Simulation summary

According to rSCAN, Cu (copper) (#213) has a density of states N(E) averaged over approximately E_F ± 0.4 eV of 0.320 states/eV per atom.

According to PBEsol, Ti₂W₂SeSTe₆ (#6) ((001)-plane biaxial strain: -0.75%) has a density of states N(E) averaged over approximately E_F ± 0.4 eV of 0.481 states/eV per atom.

At the r2SCAN+D3(BJ) level, SnReS2Se2 (P3m1) shows a density of states N(E) averaged over approximately E_F ± 0.4 eV of 0.376 states/eV per atom.

At the LDA level, V₂ScYSi₄S₄ (#107) ((001) plane strained biaxially by +2.4%, remaining dimensions unchanged) shows a density of states N(E) averaged over approximately E_F ± 0.4 eV of 0.492 states/eV per atom.

At the r2SCAN+rVV10 level, FeNi2O4 (Fd-3m) (+1.5% biaxial strain in the (001) plane) (remark: doubtful) shows a density of states N(E) averaged over approximately E_F ± 0.4 eV of 0.766 states/eV per atom.

According to PBEsol, Ti₅SiC₆ (#157) has a density of states N(E) averaged over approximately E_F ± 0.4 eV of 0.116 states/eV per atom.

At the PBE level, Ni₈CoFe₃ (#10) (uniaxial [001] strain of +0.75%) shows a density of states N(E) averaged over approximately E_F ± 0.4 eV of 0.818 states/eV per atom, a spin polarization near E_F of -56.17 %, a maximum local spin moment of 2.898 μ_B, a strain energy per atom of 0.390 meV/atom and a longitudinal stress in uniaxial tension (+) or compression (−) of 1.519 GPa.

According to BLYP, NbMo3S7Se (P3m1) (+1% biaxial strain in the (0001) plane, other dimensions held) (remark: doubtful) has a density of states N(E) averaged over approximately E_F ± 0.4 eV of 0.195 states/eV per atom.

According to r2SCAN, Si8C7Ge (Pm) (-1.2% uniaxial strain along [001]) has a density of states N(E) averaged over approximately E_F ± 0.4 eV of 0.063 states/eV per atom, a strain energy per atom of 2.223 meV/atom and a longitudinal stress in uniaxial tension (+) or compression (−) of -5.246 GPa.

At the PBEsol level, Nb₂TaN₃ (#12) shows a density of states N(E) averaged over approximately E_F ± 0.4 eV of 0.413 states/eV per atom.

According to PBE+U, InCuO (C2/c) (at 8 GPa) has a density of states N(E) averaged over approximately E_F ± 0.4 eV of 0.171 states/eV per atom.

At the LDA level, Nb₅TaN₆ (#8) ((001)-plane biaxial strain: -1.5%) shows a density of states N(E) averaged over approximately E_F ± 0.4 eV of 0.210 states/eV per atom.

At the r2SCAN+D3(BJ)-ATM level, Mo₂Ta₂S₅Te₃ (#8) (remark: doubtful) shows a density of states N(E) averaged over approximately E_F ± 0.4 eV of 0.427 states/eV per atom.

At the r2SCAN level, NiCo₂FeSi₈ (#123) (pressure: 4 GPa) shows a density of states N(E) averaged over approximately E_F ± 0.4 eV of 0.345 states/eV per atom.

According to PBE, Cr₅Te₈ (#164) (pressure: 2 GPa) has a density of states N(E) averaged over approximately E_F ± 0.4 eV of 0.452 states/eV per atom, a spin polarization near E_F of 59.52 % and a maximum local spin moment of 2.957 μ_B.

According to PW91, W₅Ge₃ (#140) (remark: doubtful: the average over energy may be far from the value at the Fermi level itself, and can even change the other way) has a density of states N(E) averaged over approximately E_F ± 0.4 eV of 0.616 states/eV per atom.

According to PBEsol, Cu2V3S6Te (P-62m) has a density of states N(E) averaged over approximately E_F ± 0.4 eV of 0.435 states/eV per atom.

According to PBE+D3(BJ), WTe₂ (tungsten ditelluride) (#31) (uniaxial [010] strain of -1%) has a density of states N(E) averaged over approximately E_F ± 0.4 eV of 0.278 states/eV per atom, a strain energy per atom of 1.168 meV/atom and a longitudinal stress in uniaxial tension (+) or compression (−) of -1.570 GPa.

At the MS2 level, HFeS₂ (#2) (pressure: 6 GPa) shows a density of states N(E) averaged over approximately E_F ± 0.4 eV of 0.281 states/eV per atom.

At the PBE level, Bi2Se (P-3m1) (+3% biaxial strain in the (10-10) plane, other dimensions held) (remark: doubtful) shows a density of states N(E) averaged over approximately E_F ± 0.4 eV of 0.495 states/eV per atom and a strain energy per atom of 12.02 meV/atom.

At the PBE+D3(BJ) level, NbSn₂VSe₈ (#10) shows a density of states N(E) averaged over approximately E_F ± 0.4 eV of 0.391 states/eV per atom, a spin polarization near E_F of 40.27 % and a maximum local spin moment of 1.519 μ_B.

At the LAK level, V₅HfCN₅ (#156) ((0001)-plane biaxial strain: -2.4%) shows a density of states N(E) averaged over approximately E_F ± 0.4 eV of 0.556 states/eV per atom.

According to PBE+D3(BJ), WZrS₂Se₂ (#6) has a density of states N(E) averaged over approximately E_F ± 0.4 eV of 0.239 states/eV per atom.

At the r2SCAN+rVV10 level, Pb₃Sn₃C₄Ge₂ (#156) (remark: doubtful: the average over energy may be far from the value at the Fermi level itself, and can even change the other way) shows a density of states N(E) averaged over approximately E_F ± 0.4 eV of 0.185 states/eV per atom.